CH3 adsorbed on Ir(111) precovered with 1.9 (Cp) per nm², 1.61 nm² cell / rev-vdW-DF2 (remark: the layer has a lower arrangement that the search missed) / Bader charge on the adsorbate (net): -0.19 e / ΔΦ (after minus before adsorption): 0.01 eV / highest-frequency harmonic mode of the adsorbate: 3003 cm⁻¹
HI* on Si-terminated IrSi(011) (b < a < c) at a preadsorbed I coverage of 8.9 nm⁻², 1.57 nm² surface supercell / rev-vdW-DF2 / Bader charge on the adsorbate (net): -0.03 e / ΔΦ (after minus before adsorption): 0.09 eV / highest-frequency harmonic mode of the adsorbate: 1960 cm⁻¹
SiH3SiHSiH3 adsorbate on a Ni/Si-terminated NiSi(010) slab (bulk axes b < a < c) / rev-vdW-DF2 (remark: the surface itself rearranges; an adsorbate has partly split; some starts fell apart, so it may be short-lived) / Bader charge on the adsorbate (net): 0.15 e / Δφ on adsorption at 1.16 nm² per adsorbate: -0.22 eV
AlCl3(ads) on Al3Ta(110) with Al termination and a precoverage of 17.2 Al/nm², 1.4 nm² surface supercell / rev-vdW-DF2 / Bader charge on the adsorbate (net): -1.06 e / ΔΦ (after minus before adsorption): 0.47 eV / highest-frequency harmonic mode of the adsorbate: 471 cm⁻¹
RuOF4 on CO-precovered Ru(0001) (7.9 CO/nm²), 1.02 nm² surface supercell / rev-vdW-DF2 / Bader charge on the adsorbate (net): -1.69 e / ΔΦ (after minus before adsorption): 0.70 eV / highest-frequency harmonic mode of the adsorbate: 608 cm⁻¹
SiMe3Cl adsorbed on AlN(10-10), with one NH2 on each top Al and one H on each top N, molecular adsorption, coverage 1.08 nm⁻² / r2SCAN+rVV10 / Bader charge on the adsorbate (net, positive for electron loss): -0.01 e / adsorption-induced change in vacuum level, ΔE_vac: 0.01 eV
SiMe3(NMe2) adsorbed on GaN(10-10), with one NH2 on each top Ga and one H on each top N, coverage 1.01 per nm², intact / r2SCAN+rVV10 / Bader charge on the adsorbate (net, positive for electron loss): 0.00 e / adsorption-induced change in vacuum level, ΔE_vac: -0.18 eV
CoCl adsorbed on Co/Si-terminated CoSi(100) precovered with 20.5 Co per nm², 1.17 nm² cell / rev-vdW-DF2 / Bader charge on the adsorbate (net): -0.31 e / ΔΦ (after minus before adsorption): -0.05 eV / highest-frequency harmonic mode of the adsorbate: 246 cm⁻¹
Rh(CH2CHCH2)3 adsorbed on Rh(211) precovered with 2.2 CH2CHCH2 per nm², 1.78 nm² cell / rev-vdW-DF2 / Bader charge on the adsorbate (net): -0.46 e / ΔΦ (after minus before adsorption): -0.19 eV / highest-frequency harmonic mode of the adsorbate: 3098 cm⁻¹
N2O on CH2CHCH2-precovered Mo(110) (2.7 CH2CHCH2/nm²), 1.12 nm² surface supercell / rev-vdW-DF2 (remark: an adsorbed state may be short-lived; it may split as it lands) / Bader charge on the adsorbate (net): -1.74 e / ΔΦ (after minus before adsorption): 0.25 eV / highest-frequency harmonic mode of the adsorbate: 1084 cm⁻¹
SiHCl3 adsorbed on a free monolayer of WS2, coverage 0.72 per nm², intact / r2SCAN+rVV10 / Bader charge on the adsorbate (net, positive for electron loss): 0.00 e / adsorption-induced change in vacuum level, ΔE_vac: -0.24 eV
WCl5 on an unpassivated rutile SnO2(110) surface, molecular adsorption, coverage 0.78 nm⁻² / r2SCAN+rVV10 (remark: the gap nearly closes, so it's sensitive to the cell and method; at best metastable, as a reacted form is lower in r2SCAN+rVV10) / Bader charge on the adsorbate (net, positive for electron loss): 0.25 e / adsorption-induced change in vacuum level, ΔE_vac: -0.50 eV / unsigned net spin moment of the adsorbate by Hirshfeld population analysis: 0.38 Bohr magnetons
atomic Si adsorbed on Si-terminated MnP-type RhSi(011) (axes b < a < c) precovered with 13.9 F per nm², 1.58 nm² surface supercell / rev-vdW-DF2 (remark: the surface itself rearranges; the layer rearranges into a lower form than its reference; the layer has a lower arrangement that the search missed; the search may have missed a lower arrangement of the layer; may include a further rebuilding of the surface; the layer is metastable) / Bader charge on the adsorbate (net): 0.68 e / ΔΦ (after minus before adsorption): -0.05 eV / highest-frequency harmonic mode of the adsorbate: 311 cm⁻¹
atomic F adsorbed on Si-terminated C54-TiSi2(111) precovered with 15.4 F per nm², 1.36 nm² surface supercell / rev-vdW-DF2 (remark: the surface itself rearranges; the layer rearranges into a lower form than its reference; an adsorbed state may be short-lived; the layer has a lower arrangement that the search missed; may include a further rebuilding of the surface) / Bader charge on the adsorbate (net): -0.85 e / ΔΦ (after minus before adsorption): 0.11 eV / highest-frequency harmonic mode of the adsorbate: 525 cm⁻¹
atomic O adsorbed on Ni-terminated δ-Ni2Si(100) (axes b < a < c) precovered with 15.3 Si per nm², 1.05 nm² cell / rev-vdW-DF2 / Bader charge on the adsorbate (net): -1.62 e / ΔΦ (after minus before adsorption): 0.05 eV / highest-frequency harmonic mode of the adsorbate: 621 cm⁻¹
atomic Cl adsorbed on Si-terminated Mo3Si(110) precovered with 14.8 Si per nm², 1.35 nm² cell / rev-vdW-DF2 (remark: the surface itself rearranges; the layer rearranges into a higher form than its reference, and a lower one may exist; the layer has a lower arrangement that the search missed) / Bader charge on the adsorbate (net): -0.74 e / ΔΦ (after minus before adsorption): 0.17 eV / highest-frequency harmonic mode of the adsorbate: 326 cm⁻¹